{"formula": "corundum-type indium oxide", "sg": "R-3c", "xc": "r2SCAN+D3(BJ)", "remark": "doubtful: it includes the strain energy of another functional's geometry", "heat of formation [eV/atom]": -1.9, "experiment": "formation enthalpy -925.92 kJ/mol (α, 298 K)"}
{"formula": "Ca2MgPdZn", "sg": "Imm2", "xc": "PET-OMat-S (machine-learned potential)", "heat of formation [eV/atom]": -0.4}
{"formula": "TiSi2O6", "sg": "C2", "xc": "MACE-MPA-0+D3(BJ) (machine-learned potential)", "heat of formation [eV/atom]": -3.0}
{"formula": "GeBiInTe4", "case": "nanosheet", "xc": "GLLB-SC", "calculated minimum direct band gap [eV]": 1.157}
{"formula": "TaWS4", "case": "sheet, -1.5% uniaxial strain in its plane, at right angles to a shortest lattice vector", "xc": "DFT (PBEsol)", "in-plane lateral strain [%]": 0.404}
{"formula": "ordered Sr0.5Ca0.5RuO3", "sg": "Amm2", "case": "-3% uniaxial strain along [010], other dimensions held", "xc": "DFT (PBEsol)", "calculated band gap [eV]": 0.0}
{"formula": "GaY3O6", "sg": "Cmc2_1", "case": "+1% uniaxial strain along [001]", "xc": "DFT (PBEsol)", "remark": "doubtful", "directional harmonic mean hole mass ⟨1/mh*⟩⁻¹ [m_0]": 2.014}
{"formula": "BiAlSr2O6", "sg": "P4/mmm", "xc": "DFT (PBE)", "heat of formation [eV/atom]": -2.2}
{"formula": "ZrPbSe3", "sg": "P4mm", "xc": "MACE-MPA-0 (machine-learned potential)", "lowest optical phonon frequency at Γ (imaginary shown as negative) [1/cm]": -33.06}
{"formula": "Sn4SiC3", "sg": "Pmm2", "case": "at 0.5 GPa", "xc": "r2SCAN+rVV10", "D(E) averaged from about 0.2 eV below to about 0.2 eV above EF [states/eV per atom]": 0.339}
{"formula": "silica", "sg": "I4_1/amd", "xc": "BLYP+D3(BJ)", "heat of formation [eV/atom]": -2.7, "experiment": "SiO2 (phase not stated): formation enthalpy -217.7 kcal/mol (298 K, crystalline)"}
{"formula": "Tl2Ga2SSe3", "sg": "P3m1", "xc": "r2SCAN+D3(BJ)-ATM", "heat of formation [eV/atom]": -0.4}
{"formula": "PdFe2Ru", "sg": "P4/mmm", "case": "-1.5% biaxial strain in the (100) plane", "xc": "DFT (PBEsol)", "remark": "not the ground state", "total magnetic moment per atom [μB/atom]": 1.7}
{"formula": "V2Ti2HfN5", "sg": "R-3m", "case": "-0.8% uniaxial strain along [0001]", "xc": "r2SCAN meta-GGA", "avg. transverse strain εT [%]": 0.257}
{"formula": "InAgNi", "sg": "P3m1", "xc": "LAK", "D(E) averaged from about 0.2 eV below to about 0.2 eV above EF [states/eV per atom]": 0.442}
{"formula": "ordered In0.5Al0.5Sb", "sg": "R3m", "xc": "HSE06@PBE", "calculated minimum direct band gap [eV]": 0.775}